DFT results

crystal; space group; theory; remark; net magnetization [μ_B/atom]
Be4Ga2Ge3SiN10; P2; r2SCANh; -; 0.00
Nb2SiO7; C2; r2SCAN+rVV10; -; 0.00
Y2MnBBi; Cmmm; r2SCAN+rVV10; the magnetic order is undecided; 0.00
TiNbFe4Sn2; P4/mmm; GGA-PBEsol; -; 0.00
Yb2MoN4; Fd-3m; r²SCAN; -; 0.00
holmium oxybromide; P4/nmm; r2SCAN+rVV10; 4f moments left out; 0.00
SrMo2O6; P1; r²SCAN; -; 0.00
strontium zirconate; Pnma; r²SCAN; -; 0.00
KAlGe; Pnma; HSEsol; -; 0.00
AuRhS2; R-3m; r²SCAN; -; 0.00
NaCoTaO4; Pbcn; r2SCAN+U; -; 0.00
RuIrTaSe6; Pnma; r2SCAN+rVV10; -; 0.00
AgBi2SbO6; Pm; r2SCAN+rVV10; -; 0.00
CoPdAu6; Fm-3m; GGA-PBEsol; -; 0.00
TiTa3N6; Cmm2; r²SCAN; -; 0.00
NaGeRuO5; C2/c; r²SCAN; -; 0.00
Zn3TeSe2O4; P1; r2SCAN+rVV10; -; 0.00
Ca2Ge2O6(O2); P-1; r²SCAN; -; 0.03
CoFe4B12N12Se3S2; C2/m; r²SCAN; -; 0.06
SrZnTe2; Pnma; r²SCAN; -; 0.00
Ca2TiSe4; Cm; r²SCAN; -; 0.00
Ti5Si2C3; R-3m; r²SCAN; -; 0.00
IrAsS3; P1; r2SCAN+rVV10; -; 0.00
YCoAl4; Pmma; r²SCAN; -; 0.00